clean Cu(111) surface, I atom (bonded to 3 Cu of the surface; one of 3 alike) of reacted InI3 (split into In (on Cu) and 3 × I (on Cu)), surface concentration Γ = 1.14 nm⁻² by r²SCAN+rVV10 (remark: other products may be lower) => shortest bond length I-Cu (to the surface) 2.69 Å, longest bond length I-Cu (to the surface) 2.70 Å, height above the adsorbate-free surface's top heavy atom 2.3 Å